Calculated properties

crystal  symmetry  method  result
NaFrF2  P4/nmm, no. 129  r2SCAN  field gradient Vzz (Fr) 10.3 ×10²¹ V/m²; field gradient's asymmetry (Fr) 0.00; field gradient Vzz (Na) 0.55 ×10²¹ V/m²; field gradient's asymmetry (Na) 0.00; quadrupole coupling size (Na) 1.39 MHz; highest NQR line (Na) 0.693 MHz
GaNi2  P6_3/mmc, no. 194  r2SCAN  colour CIELAB (L*) 77; colour CIELAB (a*) 3; colour CIELAB (b*) 14; colour CIELAB (C*) 15
ScFeCu2O4  P-3m1, no. 164  r²SCAN+U shifted to the HSE06 gap  refractive index at long wavelengths 2.42; electronic permittivity 5.84; refractive index at 589 nm 2.88; birefringence at long wavelengths 0.153; birefringence at 589 nm 0.209; onset of direct absorption at 1 per μm 2.03 eV
RhPrC2  Amm2, no. 38  r2SCAN  shear modulus 73.9 GPa; Young's modulus 191 GPa; Poisson ratio 0.29; density 7.57 g/cm³; hydrostatic bulk modulus 143 GPa; universal anisotropy index 0.44
PdAgO2  I4_122, no. 98  HSE06  sizes of the largest moments within atomic spheres (Ag) 0.45 μB; sizes of the largest moments within atomic spheres (O) 0.24 μB
HfTe4Cl6  P-1  r²SCAN+rVV10  electron density of states mass 2.3 m_e; effective density of conduction states at 300 K 8.5e+19 per cm³; distance to the next conduction band 1.08 eV; hole mass 2.5 m_e; hole density of states mass 4.7 m_e; effective density of valence states at 300 K 2.5e+20 per cm³
Ba3NF3  P2_1/m, no. 11  r²SCAN shifted to the HSE06 gap  calculated onset above band gap 0.36 eV; onset of direct absorption at 10 per μm 3.08 eV; direct absorption at 589 nm 0.00 per μm; efficiency of an ideal solar cell 0.5 μm thick by direct absorption 8.0 %
C10H6BrNO2  P-1  r²SCAN+rVV10 shifted to the HSE06 gap  calculated onset above band gap 0.10 eV; onset of direct absorption at 10 per μm 2.67 eV; direct absorption at 589 nm 0.00 per μm; efficiency of an ideal solar cell 0.5 μm thick by direct absorption 9.4 %